First-principles data

At the HISS+SOC level, the (110) surface of cubic Cs2SiH6 in Fm-3m, cubic (11.8-Å-thick slab) shows an ionization potential of 5.28 eV.